Simulation summary

Q: What does r2SCAN meta-GGA give for SrCaPdO₃ (space group Imm2)?
A: The D_calc is 5.54 g/cm3.

Task: estimate the r2SCAN meta-GGA result for Ca3Bi2O7 (space group Cmc21).
Answer: D_calc 6.10 g/cm3

Q: What does r2SCAN meta-GGA give for V₃Al₂ (space group C2/c)?
A: The D_calc is 4.92 g/cm3.

Task: estimate the r²SCAN+rVV10 result for FrPaCl₆ (space group R3̄m).
Answer: D_calc 3.97 g/cm3

Q: What does r2SCAN meta-GGA give for GaMo4Te4S4 (space group F-43m)?
A: The D_calc is 5.99 g/cm3.

Q: What does r2SCAN meta-GGA give for Ti₂TaPtN (space group P4/mmm)?
A: The D_calc is 11.5 g/cm3.

Q: What does r2SCAN meta-GGA give for Sr₂Au₆Si (space group Fm3̄m)?
A: The D_calc is 11.8 g/cm3.

Task: estimate the r2SCAN meta-GGA result for K3NpO2F5 (space group I41/a).
Answer: D_calc 4.29 g/cm3